First-principles data

rokühnite (FeCl2·2H2O) | r²SCAN+rVV10 | volumetric mass density 2.51 g/cc | energy relative to the most stable decomposition products -11 meV per atom | E_coh per atom 3.63 eV per atom [experiment: density = 2.35 g/cm³]
Mn2PtO6 [C2/m, #12] | LDA | volumetric mass density 7.54 g/cc
LiLaAgZn [F-43m, #216] | r²SCAN | volumetric mass density 5.83 g/cc | energy relative to the most stable decomposition products 89 meV per atom | E_coh per atom 2.64 eV per atom | electronic density of states at the Fermi level N(EF) 1.05 per eV per atom
Cs2LuAuBr6 [Fm-3m, #225] | r²SCAN+rVV10 | volumetric mass density 5.47 g/cc | energy relative to the most stable decomposition products 105 meV per atom | E_coh per atom 3.53 eV per atom
La2MnPdO6 [P21/c, #14] | PBE | volumetric mass density 6.90 g/cc | energy relative to the most stable decomposition products 92 meV per atom | E_coh per atom 5.77 eV per atom | electronic density of states at the Fermi level N(EF) 0.24 per eV per atom
KLi6SbO6 [R-3m, #166] | PBE | volumetric mass density 3.42 g/cc | E_coh per atom 4.13 eV per atom
CsFe2As2 [I4/mmm, #139], NM calculation | r²SCAN+rVV10 | volumetric mass density 6.15 g/cc | E_coh per atom 3.49 eV per atom | electronic density of states at the Fermi level N(EF) 1.157 per eV per atom
Li2Sr2MnN4 [Cc, #9] | r²SCAN | volumetric mass density 3.92 g/cc | energy relative to the most stable decomposition products 31 meV per atom | E_coh per atom 4.01 eV per atom | electronic density of states at the Fermi level N(EF) 0.32 per eV per atom